compound & symmetry & method & theoretical largest energy gap near the Fermi level [eV] & theoretical energy separation between the highest filled and lowest empty states [eV] \\
\hline
ScInAl₂O₆ & R3 & DFT (PBE) & 3.602 & 3.602 \\